DFT results

At the DD-RSH-CAM level, Zr at the Si position ($\mathrm{Zr_{Si}}$) in zircon-type HfSiO$_4$ (remark: less sure for a partly filled d or f shell; the carriers may be the host's own; a charge may not be stable) shows a transition level above valence band (+4/+3) of 1.75 eV, a transition level below conduction band (+4/+3) of 7.15 eV, a transition level above valence band (-2/-4) of 8.09 eV and a transition level below conduction band (-2/-4) of 0.81 eV. At the hybrid DFT (HSE06) level, the F-Mn pair ($\mathrm{F_{i}}$–$\mathrm{Mn_{Ga}}$) in alpha-GaN (most stable geometry for each charge state) (remark: not checked against measurements) shows a transition level above valence band (+1/0) of 0.50 eV, a pressure coefficient of the transition level's height above the valence band (+1/0) of 4 meV/GPa and a pressure coefficient of the transition level's depth below the conduction band (+1/0) of 34 meV/GPa. At the LAK on r2SCAN geometries level, the F-43m phase of BP with Cd-for-B substitution at 3.12% of the B positions (doping level 1.3×10²¹ cm⁻³) (periodic dopants in charge state q = 0, undoped lattice parameters from r2SCAN, w/o SOC) (remark: not checked against measurements; its carriers are neither clearly free nor bound; the valence band edge is ill-defined) shows a calculated mean energy of the impurity band in the gap (above the valence band edge) of 0.22 eV, a calculated bottom of the impurity band in the gap (above the valence band edge) of 0.02 eV, a calculated top of the impurity band in the gap (above the valence band edge) of 0.54 eV, a filling of the impurity band in the gap of 76 %, a share on Cd of the impurity band in the gap of 15 % and a share on Cd's neighbors of the impurity band in the gap of 31 %. According to LAK on r2SCAN geometries, an O atom (bonded to 2 In and 2 Ga; 3.50 Å from the defect) at interstitial H (charge -1; as a hydroxyl; nearest metals Ga at 2.5 Å, In at 2.7 Å, In at 2.8 Å, In at 3.0 Å and In at 3.1 Å) in amorphous In-Ga oxide (In:Ga = 2:1) (remark: such values missed their lab check; a learned potential made the glass; it may ionize in a larger cell; metals trap two of the electrons, and in HSE06 such forms are almost never as stable as charge +1; includes a lasting rearrangement of the glass) has a quadrupole coupling C_Q of ¹⁷O of -2.11 MHz. At the harmonic transition-state theory on RPBE//rev-vdW-DF2 level, the elementary step CH$_2$CCH* → CHCCH* + H* at the Hf/N-terminated (100) surface of HfN shows a log10 of the forward rate constant in s⁻¹ (200 °C) of 0.0, a log10 of the forward rate constant in s⁻¹ (300 °C) of 2.2, a log10 of the forward rate constant in s⁻¹ (400 °C) of 3.8 and a log10 of the backward rate constant in s⁻¹ (300 °C, per site at unit coverages) of 2.0. According to r2SCAN with semicore states, an O atom (bonded to 2 Ga and 1 Zn at 1.82 to 1.97 Å) in a-InGaZnO (In:Ga:Zn = 2:1:3) (quenched sample no. 6, free of defects) (remark: such values missed their lab check; a learned potential made the glass) has a quadrupole coupling C_Q of ¹⁷O of 5.31 MHz. At the r2SCAN-D4/SMD//B3LYP-D4 level, the aqueous cleavage of the Si-O bond of SiF-O at a bridgehead of the cage Si(OSiH2O)3SiH (a cluster model of SiO2) by HF2⁻ (3 additional explicit water molecules, 1 M etchant, associative pathway, not the lowest path found) (remark: this method missed its lab check) shows a Gibbs energy barrier at 25 °C (largest rise from the reactants or any minimum reached first) of 43.5 kJ/mol. At the DFT-PBEsol level, gadolinium-doped Hf$_{0.75}$Zr$_{0.25}$O$_2$, monoclinic P21/c polymorph, 6.25% cation-site substitution, 1.56% of O sites vacant as compensation (relaxed lattice parameters and positions (zero stress), one Hf$_{23}$Zr$_7$Gd$_2$O$_{63}$ SQS, no configurational averaging) (remark: not checked against measurements) shows a shortest edge of the pseudocubic cell of 5.143 Å, a middle edge of the pseudocubic cell of 5.195 Å and a longest edge of the pseudocubic cell of 5.308 Å. At the RPBE//r2SCAN+rVV10 level, the reaction In* + 3 F* + 2 Si(CH3)3(OCH3)(g) → In vacancy + InF(OCH3)2(g) + 2 SiF(CH3)3(g) at a top In atom (originally bonded to 3 O and 3 F) on fluorinated (111)-oriented slab of bixbyite In$_2$O$_3$ with 3.4 × 10¹⁴ fluorine atoms per cm² (1.78 nm² surface cell) (remark: r2SCAN+rVV10 missed its lab check on which materials etch) shows an overall reaction energy per atom removed of 3.34 eV. At the TASK on r2SCAN geometries level, SiGe (space group F-43m) doped with 7.3×10²⁰ cm⁻³ Zn occupying 3.12% of the Si sublattice (chemically ordered alloy, periodic neutral impurities, r2SCAN lattice of the undoped host, spin-orbit coupling neglected) (remark: not checked against measurements; the band is ill-defined at some k-points; the Fermi level is uncertain) shows a Fermi level below the valence band edge of 0.433 eV and a Fermi level below the conduction band edge of 1.350 eV. At the DD-PBE0 on HSE06 geometries level, the Y-Sc pair ($\mathrm{Y_{Al}}$–$\mathrm{Sc_{Al}}$) in wurtzite AlN (charge -1, spin 1/2, about C1 symmetry, nucleus: Al with 4 N at 1.83 to 1.91 Å, 3.13 Å from the atom with the most spin) shows a quadrupole coupling eQVzz/h of ²⁷Al of 3.76 MHz and a net spin on the atom (in its Voronoi cell) of 0.006 electrons. According to PBEsol (partly with r2SCAN force constants) + T-matrix and Boltzmann transport, the Cr interstitial ($\mathrm{Cr_{i}}$) in diamond-cubic Ge (q = +1, S = 5/2, without phonon–carrier scattering, n$_{def}$ = 1×10²⁰ cm⁻³) (remark: the same calculation in r2SCAN missed its lab check on dopants that give free carriers; leaves out scattering by the defect's spin or reorientation; the host's gap nearly or wholly closes in this functional; rough, as an atom is too loosely held to be harmonic; sensitive to a small gap between the defect's levels) has a lattice thermal conductivity at 300 K (with only the defect's force-constant change, as if it had no mass) of 29.6 W/(m K). According to transition-state theory on RPBE//r2SCAN+rVV10, the ligand transfer F* + GaCl3 → Cl* + GaFCl2, which hands Cl to a top Hf atom (originally bonded to 5 F and 1 O) on amorphous HfO$_2$ with 6.7×10¹⁴ F atoms/cm² (1.19 nm² surface cell) (remark: r2SCAN+rVV10 missed its lab check on barriers; a higher saddle may lie on the way; a lower path may exist; one patch of a glass that a learned potential made; the barrier may be largely the molecule's release from another site; the products lie above the transition state; the surface is metastable, as it has a lower form) has a log10 of the rate of crossing the barrier in s⁻¹ (from the gas at 1 Torr, per free site, 250 °C) of -6.4, a log10 of the rate of crossing the barrier in s⁻¹ (from the gas at 1 Torr, per free site, 350 °C) of -5.4, a log10 of the rate constant of crossing the barrier in s⁻¹ (from the adsorbed state, 150 °C) of 2.4, a log10 of the rate constant of crossing the barrier in s⁻¹ (from the adsorbed state, 250 °C) of 4.2 and a log10 of the rate constant of crossing the barrier in s⁻¹ (from the adsorbed state, 350 °C) of 5.5. According to optB88-vdW//rev-vdW-DF2, *MoOF$_4$ → *MoOF$_3$ + *F on Mo(110) predosed with aluminum to 14.3 atoms nm⁻² (surface cell area 1.12 nm²) (remark: the same calculation in rev-vdW-DF2 missed its lab check on clean surfaces' barriers; an adsorbed state may be short-lived; it may split as it lands) has an activation barrier from the adsorbed reactant of 0.29 eV. According to RPBE, CrSi2 [P6222] (C40 structure, in shear on (11-21) along [1-100], other stresses relaxed) (remark: the same calculation in r2SCAN missed its lab check) has an ideal shear strength (first peak of the true stress) of 21.9 GPa. According to PBEsol on HSE06 geometries, a Ge dangling bond (backed by two Ge and one O) (charge 0; spin moment 1 μB; 0.8 Å into the Ge from the interface; nearest its centre are Ge at 0.0 Å, O at 1.8 Å and Ge at 2.5 Å) in a stack of GeO$_2$/Ge(001) interface (remark: atoms' shifts narrowly missed their lab check; one small model of the interface) has an initial-state Ge 2p binding-energy shift caused by the defect (one atom 3.4 Å from the defect's centre) of 0.05 eV, an initial-state Ge 2p binding-energy shift caused by the defect (one atom 3.8 Å from the defect's centre) of 0.07 eV, an initial-state O 1s binding-energy shift caused by the defect (mean over 2 atoms 3.9 Å from the defect's centre) of 0.05 eV, an initial-state Ge 2p binding-energy shift caused by the defect (mean over 2 atoms 3.9 Å from the defect's centre) of 0.00 eV, an initial-state Ge 2p binding-energy shift caused by the defect (mean over 2 atoms 4.1 Å from the defect's centre) of -0.01 eV and an initial-state O 1s binding-energy shift caused by the defect (one atom 4.2 Å from the defect's centre) of 0.00 eV.